{"compound": "OH-terminated α-cristobalite SiO₂(101) bearing 4.9 single Si–OH groups per square nanometer", "system": "O atom (in C3H9O3Si; bonded to C and O; accepting an H bond from O) of the adsorbed product of the step O-SiMe3* + O3 → O-SiMe2(CH2-OOOH)* (earlier: SiMe3(NMe2) binds at O-H and loses NMe2 as HNMe2), surface concentration Γ = 0.61 nm⁻²", "method": "r2SCAN on r2SCAN+rVV10 geometries", "remark": "the product may have lower forms", "Bader charge on O in the ground state [e]": -0.60, "q_Bader(O) with the core hole (hole charge included) [e]": -0.34, "ΔN_Bader of the adsorbate (core-hole state minus ground state, overestimates charge transfer)": 0.08}
{"compound": "OH-terminated m-HfO₂(1̄11) (terminal OH: 2.3 nm⁻², bridging OH: 2.3 nm⁻²)", "system": "surface O atom (bonded to H and Hf, and to Si of the adsorbate; donating an H bond to O; 0.1 Å below the adsorbate-free surface's top heavy atom) beside intact adsorbed Si2Cl6, surface concentration Γ = 0.76 nm⁻²", "method": "r2SCAN on r2SCAN+rVV10 geometries", "remark": "partly dissociated, with a bond stretched by over 18%; at best metastable, as a reacted form is lower", "Bader charge on O in the ground state [e]": -1.49, "q_Bader(O) with the core hole (hole charge included) [e]": -0.93}